Simulation summary

With RPBE, we obtain for Si_Al in copper dialuminide (CuAl2) (I4/mcm, tetragonal) (remark: not checked against measurements) a formation energy relative to that of Si's most stable site (extreme Cu-rich limit, where a native defect costs no energy) of 0.00 eV, a formation energy relative to that of Si's most stable site (extreme Al-rich limit, where a native defect costs no energy) of 0.35 eV and a formation energy relative to that of Si's most stable site (chemical potentials midway between their two extremes) of 0.00 eV.
With r2SCAN, we obtain for the (N_S–Nb_Mo) defect complex in 2H-moly disulfide (2H polytype, at the measured lattice, charge 0, Cs symmetry, local vibrational mode: the highest of 4) an isotope shift of the harmonic wavenumber (¹⁵N in place of ¹⁴N at the defect's N) of -17.8 cm-1.